AgPd4V in Pmmm / r2SCAN / V_zz(V) 3.13 ×10²¹ V/m² / η of the EFG at V 0.00 / magnitude of C_Q(V) 3.94 MHz / frequency of the uppermost V NQR line 0.844 MHz / V_zz(Ag) 1.17 ×10²¹ V/m² / η of the EFG at Ag 0.17
C15 ZrZn2 in Fd-3m / r2SCAN / V_zz(Zr) 0.00 ×10²¹ V/m² / V_zz(Zn) 3.53 ×10²¹ V/m² / η of the EFG at Zn 0.00 / magnitude of C_Q(Zn) 10.4 MHz / frequency of the uppermost Zn NQR line 3.12 MHz
KCoB4O6F3 in P21/c / r²SCAN+U / V_zz(K) 1.28 ×10²¹ V/m² / η of the EFG at K 0.86 / magnitude of C_Q(K) 1.87 MHz / frequency of the uppermost K NQR line 1.04 MHz / V_zz(Co) 9.71 ×10²¹ V/m² / η of the EFG at Co 0.30
ZnAgBaF6 in C2 / r2SCAN / V_zz(Zn) 2.73 ×10²¹ V/m² / η of the EFG at Zn 0.85 / magnitude of C_Q(Zn) 8.06 MHz / frequency of the uppermost Zn NQR line 2.19 MHz
ordered Cs1.5K0.5TeO3 in P-3m1 / r²SCAN+rVV10 / V_zz(K) -0.97 ×10²¹ V/m² / η of the EFG at K 0.00 / magnitude of C_Q(K) 1.41 MHz / frequency of the uppermost K NQR line 0.705 MHz / V_zz(Te) -37.0 ×10²¹ V/m² / η of the EFG at Te 0.00
CuNa2Se2 in Cmc21 / r2SCAN / V_zz(Cu) 0.92 ×10²¹ V/m² / η of the EFG at Cu 0.94 / magnitude of C_Q(Cu) 4.90 MHz / frequency of the uppermost Cu NQR line 2.79 MHz
Zr4FeCoAs2 in Pm / r2SCAN / V_zz(Fe) 4.63 ×10²¹ V/m² / η of the EFG at Fe 0.41 / V_zz(Co) -2.54 ×10²¹ V/m² / η of the EFG at Co 0.66 / magnitude of C_Q(Co) 25.8 MHz / frequency of the uppermost Co NQR line 5.28 MHz
AlGa2V6 in P-1 / r2SCAN / V_zz(Ga) -6.10 ×10²¹ V/m² / η of the EFG at Ga 0.62 / magnitude of C_Q(Ga) 25.2 MHz / frequency of the uppermost Ga NQR line 13.4 MHz / V_zz(Al) -1.71 ×10²¹ V/m² / η of the EFG at Al 0.92